DFT results

## Nb4Ba5O15 in P-3m1
r2SCAN results
electron polaron coupling constant α: 3.59
electron polaron binding energy: 233 meV
mean polar LO phonon energy: 63 meV

## Li3YB2O6 in P21/c
r2SCAN results
static k value: 7.6

## C2H5CdN3O5S in P-1
r²SCAN and r²SCAN+rVV10 results
highest polar LO phonon frequency: 3505 cm⁻¹

## ordered In0.125Al0.875N in Cm
r2SCAN results
heat capacity per unit mass at constant volume and 298 K: 0.599 J/g·K

## pyrochlore Mn2Hg2SF6
PBEsol+U results
remark: has imaginary modes
highest polar LO phonon frequency: 393 cm⁻¹

## VNb2Se4 in C2/m
PBEsol results
ħω_p for each spin channel: 1.1 eV
N(EF) per spin: 0.32 per eV per atom
electron-phonon coupling strength for carriers of either spin: 0.55
transport EPC parameter in each spin channel: 0.59

## CdInPSe in R3m
r2SCAN results
refractive index n⊥ for polarisation normal to c: 2.866
nc: 2.842

## BeMgSi2P4 in I-4
r2SCAN results
first moment of the normalized magnesium partial phonon density of states: 279 cm⁻¹
first moment of the normalized beryllium partial phonon density of states: 439 cm⁻¹
first moment of the normalized silicon partial phonon density of states: 354 cm⁻¹
first moment of the normalized phosphorus partial phonon density of states: 305 cm⁻¹

## Ru3ScC in Pm-3m
r2SCAN results
intrinsic resistivity at 300 K: 14.0 uOhm cm

## ZrHf2Se6 in C2/m, holes
HSE06 + spin-orbit coupling results
Seebeck coefficient S at T = 900 K and doping concentration 1e+18 cm⁻³: 252 uV/K
Seebeck coefficient S at T = 900 K and doping concentration 1e+19 cm⁻³: 387 uV/K
Seebeck coefficient S at T = 900 K and doping concentration 1e+20 cm⁻³: 216 uV/K
Seebeck coefficient S at T = 900 K and doping concentration 1e+21 cm⁻³: 80 uV/K

## BaSb2S4 in P21/c
HSE06 results
high-frequency relative permittivity: 7.37
optical refractive index: 2.72
optical anisotropy Δn: 0.380
below-gap reflectance: 0.213
αe: 30.1 Å³ per formula unit

## ordered PtSe0.5S0.5 in P-4m2
r2SCAN results
maximum TSM electromechanical coupling k²: 0.6 %
maximum clamped-film piezoelectric constant e31,f: 0.23 C m⁻²
maximum thin-film energy harvesting figure of merit: 0.41 GPa